When H6InNO6P2 in P63mc, no. 186 is calculated with r2SCAN+rVV10 shifted to the HSE06 gap, the index of refraction at 589 nm for light polarized perpendicular to the c-axis is 1.62 and the RI at 589 nm (along c) is 1.60.
When HgCdTe2 in I-42d is calculated with r2SCAN+rVV10 shifted to the HSE06 gap, the index of refraction at 589 nm for light polarized perpendicular to the c-axis is 3.40 and the RI at 589 nm (along c) is 3.39.
We ran r2SCAN shifted to the HSE06 gap with spin–orbit coupling on ILaO in P4/nmm, no. 129 and found that its index of refraction at 589 nm for light polarized perpendicular to the c-axis is 2.19 and its RI at 589 nm (along c) is 2.10.
When KSe2Y in R-3m, no. 166 is calculated with r2SCAN+rVV10 shifted to the HSE06 gap, the index of refraction at 589 nm for light polarized perpendicular to the c-axis is 2.43 and the RI at 589 nm (along c) is 2.28.
We ran r2SCAN+rVV10 shifted to the HSE06 gap on BaCl6Ir in C2/c, no. 15 and found that its refractive index at 589 nm in a direction 3° from the a axis is 1.08, its real part of the refractive index for E ∥ b at 589 nm is 1.26 and its n (λ = 589 nm, E nearly ⊥ ab) is 1.98.
We ran r2SCAN shifted to the HSE06 gap on F4La2S2Sr in I4/mmm, no. 139 and found that its index of refraction at 589 nm for light polarized perpendicular to the c-axis is 2.19 and its RI at 589 nm (along c) is 2.06.
We ran r2SCAN+rVV10 shifted to the HSE06 gap on AuCsTe in Pmma, no. 51 and found that its refractive index at 589 nm for light polarized along a is 3.23, its real part of the refractive index for E ∥ b at 589 nm is 2.16 and its RI at 589 nm (along c) is 2.92.
When PbAcO2Cl in I4mm is calculated with r2SCAN+rVV10 shifted to the HSE06 gap, the index of refraction at 589 nm for light polarized perpendicular to the c-axis is 2.15 and the RI at 589 nm (along c) is 2.12.